First-principles data

Task: estimate the r2SCAN+rVV10 result for Cu2GeSe2S [Cmc2_1, no. 36].
Answer: bulk modulus 75 GPa

Q: What does r²SCAN give for Zr5Sn3Si [P63/mcm]?
A: The density is 7.28 g/cm³, the energy above competing phases is -49 meV/atom, the cohesive energy is 5.52 eV/atom and the states at Fermi level is 0.52 per eV per atom.

Q: What does r2SCAN+rVV10 give for Cu2SiTe3 [Imm2, no. 44]?
A: The net moment is 0.0 μB per atom.

Q: What does r²SCAN give for Pr2ErSi2 [P4/mbm, no. 127]?
A: The density is 6.51 g/cm³, the energy above competing phases is -19 meV/atom and the states at Fermi level is 0.75 per eV per atom.

Task: estimate the r²SCAN result for La3Cu4Ga4 [Immm].
Answer: volume 21 Å³ per atom

Task: estimate the r²SCAN result for the (01-18) facet of Hf4C3P [R-3m, no. 166].
Answer: work function 3.6 eV

Q: What does HSE06, as a correction to r2SCAN give for the (101) facet of Cs3OCl [Pnma, no. 62]?
A: The electron affinity by HSE06 is -0.25 eV and the ionisation energy by HSE06 at the most stable face is 2.64 eV.

Task: estimate the r²SCAN result for Ti4TaAl3 [P4/mmm, no. 123].
Answer: energy of formation -0.3 eV per atom

Task: estimate the r²SCAN result for GaHf23N12 [Pmm2, no. 25].
Answer: energy of formation -1.3 eV per atom

Q: What does r2SCAN+rVV10 give for Ag8Cu8Zn8Sn7OsSe32 [I-4]?
A: The energy of formation is -0.4 eV per atom.

Task: estimate the r2SCAN+rVV10 result for As5Se8 [F-43m, no. 216].
Answer: density 4.99 g/cm³, energy above competing phases 92 meV/atom, cohesive energy 2.88 eV/atom and states at Fermi level 0.28 per eV per atom

Q: What does HSE06 give for Ba2Sb2O5 [P2_1/m, no. 11]?
A: The net moment is 0.0 μB per atom.

Task: estimate the r2SCAN+rVV10 result for Hf10In3Sb3 [Fmm2, no. 42].
Answer: net moment 0.0 μB per atom

Task: estimate the r²SCAN result for LaPdIn5 [P4/mmm, no. 123].
Answer: energy of formation -0.6 eV per atom

Task: estimate the r²SCAN result for Tc3CoRu9 [Pm] (remark: the magnetic order is undecided).
Answer: net moment 0.1 μB per atom

Q: What does r²SCAN give for the (11-1) surface of La3B2N3 [P2/m]?
A: The surface energy is 0.9 J/m².